DFT-r2SCAN run on Rb2B12H12(111) slab (Fm-3, #202), 3 H termination above Rb finished: outward relaxation of surface H atoms relative to the slab center = 0.01 Å
r²SCAN+U run on CrF3(01-12) slab (R-3c, #167), a half-occupied layer of F termination above F and Cr finished: outward relaxation of surface F atoms relative to the slab center = -0.06 Å
r²SCAN+rVV10 run on Tl2HgSnSe4 (I-42m), (110) surface, ending in half a plane of Tl over Se finished: outward relaxation of surface Tl atoms relative to the slab center = -0.36 Å
r²SCAN+U run on β-CrPO4(010) slab, a half-occupied layer of Cr termination above 2 O finished: outward relaxation of surface Cr atoms relative to the slab center = -1.37 Å
DFT-r2SCAN run on Sr3Ni4Ge4(010) slab (Immm, #71), Sr3Ni4Ge4 termination above Sr3Ni4Ge4 finished: outward relaxation of surface Sr atoms relative to the slab center = -0.05 Å
DFT-r2SCAN run on Nb3In(110) slab (Pm-3n, #223), a half-occupied layer of In termination above Nb finished: outward relaxation of surface In atoms relative to the slab center = 0.01 Å
DFT-r2SCAN run on CoIr4 (I4/m), (101) surface, ending in half a plane of Co over Ir finished: outward relaxation of surface Co atoms relative to the slab center = -0.19 Å
r²SCAN+U run on SrVF6 (P-1), (10-1) surface, ending in F over F and F finished: outward relaxation of surface F atoms relative to the slab center = -0.08 Å
DFT-r2SCAN run on HfNbC2(0001) slab (R-3m, #166), a half-occupied layer of Hf termination above C finished: outward relaxation of surface Hf atoms relative to the slab center = -0.23 Å
DFT-r2SCAN run on Ta7Nb2(10-10) slab (P-3m1, #164), Ta2Nb termination above 3 Ta finished: outward relaxation of surface Nb atoms relative to the slab center = -0.18 Å
DFT-r2SCAN run on MgZnO2 (P3m1), (11-20) surface, ending in MgZnO2 over MgZnO2 finished: outward relaxation of surface Mg atoms relative to the slab center = -0.20 Å, outward relaxation of surface Zn atoms relative to the slab center = -0.01 Å
DFT-r2SCAN run on Ti3AuH3(211) slab (Pm-3n, #223), TiH termination above TiAuH finished: outward relaxation of surface Ti atoms relative to the slab center = -0.29 Å, outward relaxation of surface H atoms relative to the slab center = 0.22 Å